Calculated properties

Crystal & Space group & Theory & max ν$_{NQR}$(²⁰⁹Bi) [MHz] \\
\hline
Li4SrBi2Te & P4/mmm & r²SCAN+rVV10 & 180.65 \\
Bi$_2$IrSe$_4$Cl & C2/m, #12 & r²SCAN & 56.7 \\
K$_4$NaBi$_2$ & R$\bar{3}$m, #166 & r²SCAN+rVV10 & 188.57 \\
BiSbCl$_2$ & C2/m, #12 & r²SCAN & 262.9 \\
Cs5AuBi2 & R-3m & r²SCAN+rVV10 & 52.9 \\
RbK4Bi2 & R-3m & r²SCAN+rVV10 & 169.52 \\